Ca4GeP4 (#137)
functional: DFT-r2SCAN
B0: 58 GPa

Pt5AlP (P4/mmm)
functional: DFT-r2SCAN
B0: 241 GPa

BaSr2CaS4 (barium strontium calcium sulfide) (#10)
functional: r2SCAN+rVV10
B0: 54 GPa

YbAuSb (ytterbium gold antimonide) (#186)
functional: DFT-r2SCAN
B0: 68 GPa

Tl2GeTe5 (#127)
functional: r2SCAN+rVV10
B0: 26 GPa

Ba-Pt-Ga compound Ba2Pt3Ga (#25)
functional: DFT-r2SCAN
B0: 71 GPa

Th-Bi compound ThBi (#221)
functional: r2SCAN+rVV10
B0: 76 GPa

Ti-Nb-Fe compound Ti3NbFe (#12)
functional: DFT-r2SCAN
B0: 126 GPa

Sc2Co2Si2C (C2/m)
functional: DFT-r2SCAN
B0: 156 GPa

C11H12O5S (#2)
functional: r2SCAN+rVV10
B0: 15 GPa

C26H8F2N4S4 (#2)
functional: r2SCAN+rVV10
B0: 16 GPa

Ba2PtP2 (barium platinum phosphide) (#12)
functional: r2SCAN+rVV10
B0: 62 GPa

YPS4 (P-1)
functional: r2SCAN+rVV10
B0: 23 GPa

Sr-Mg-Ti-Pt compound SrMgTiPt2 (#119)
functional: DFT-r2SCAN
B0: 94 GPa

Mg2TeSe (P4/mmm)
functional: DFT-r2SCAN
B0: 57 GPa

Hf-Fe-Ru compound Hf3FeRu2 (#123)
functional: DFT-r2SCAN
B0: 192 GPa

Mn-Rh-Al compound MnRh4Al3 (#139)
functional: DFT-r2SCAN
B0: 206 GPa

Sr-La-Rh compound Sr2LaRh (#129)
functional: DFT-r2SCAN
B0: 22 GPa

TaNb2B2 (P4/mbm)
functional: DFT-r2SCAN
B0: 255 GPa

Ti-Nb-Pd compound Ti5NbPd4 (#123)
functional: DFT-r2SCAN
B0: 149 GPa

Bi2ZnB2O7 (#32)
functional: DFT-r2SCAN
B0: 103 GPa

Hf4SnC2P (#187)
functional: DFT-r2SCAN
B0: 165 GPa

Ta-Au-Zn compound TaAuZn2 (#123)
functional: DFT-r2SCAN
B0: 154 GPa

Sc2Zn3Ge3 (scandium zinc germanide) (#47)
functional: DFT-r2SCAN
B0: 88 GPa